PBEsol predicts that a film with its surfaces parallel to the (100) planes of Pt4In (about 9 Å thick ({310} on the underlying cubic axes), with Ni for the outermost Pt) has a work function of 4.79 eV.
r2SCAN+D3(BJ) gives a 2D slab of BSe (space group P-3m1, no. 164) (1 layer) a cleavage energy of 0.28 J/m².
PBEsol predicts that ZrTaW4 (space group P63mc) has a density of states within about 0.4 eV of the Fermi level of 0.635 states/eV per atom, a shear modulus (Hill average) of 86.37 GPa, a Young's modulus (Hill average) of 232.1 GPa, a highest zone-centre vibration of the computed cell of 271.3 cm⁻¹, an energy of mixing from TaW2 and ZrW2 in the P63/mmc structure of -6.118 meV/atom and a Poisson's ratio (Hill average) of 0.344.
rev-vdW-DF2 predicts that Pd8AuSn2 (space group Immm, no. 71) has a density of states within about 0.4 eV of the Fermi level of 0.478 states/eV per atom.
LDA predicts that the C40 TiSi2 (11-20) surface (space group P6222, no. 180) (8.6 Å film) has a work function of 4.29 eV. As measured, TiSi2 (Fddd) has a work function of 4 eV (approximate mid-value of reported values).
r²SCAN predicts that the Pd4AuSn (100) surface (space group C2/m, no. 12) (4.2 Å film) has a density of states within about 0.2 eV of the Fermi level of 0.701 states/eV per atom.
PBEsol gives Sc4HfN4 (space group R-3m, no. 166) a formation energy of -1.86 eV per atom.
LDA gives LaYO3 (space group R-3) a volume of 15.3 Å³ per atom.
PBEsol gives YRu4As12 (space group Im-3, no. 204) a density of states within about 0.4 eV of the Fermi level of 0.373 states/eV per atom.
r²SCAN gives ZrTa7C4 (space group P3m1, no. 156) a volume of 14.2 Å³ per atom.
r2SCAN+rVV10 gives the Na5InO4 (100) surface (space group Pmmn, no. 59) (11.0 Å film) a theoretical smallest direct gap of 1.813 eV.
rVV10 predicts that a sheet of Ca2HgBr6 (space group C2/m) (4 layers) has a cleavage energy of 0.25 J/m².